DFT results

1. Mg2AuAg (Fm-3m, no. 225): HSEsol+SOC electronic DOS in a window of about ±0.2 eV centered on the Fermi energy 0.238 states/eV per atom, avg. Fermi velocity vF 13.95 10⁵ m/s
2. Cr4N (Cmmm): mBEEF electronic DOS in a window of about ±0.2 eV centered on the Fermi energy 1.109 states/eV per atom